Simulation summary

Q: What does r²SCAN+D3(BJ) give for a substitutional Zn impurity at the Cu site (Zn_Cu) (site 1 of 2) in TiCu2 (P63/mmc, No. 194) (1 out of 24) (remark: doubtful: it includes the strain energy of another functional's geometry)?
A: The substitution energy is -0.34 eV.

Task: estimate the r2SCAN meta-GGA result for a TaCo(10-10) slab (P63/mmc, No. 194) (8.6 Å thick film).
Answer: density of states within about 0.2 eV of the Fermi level 1.109 states/eV per atom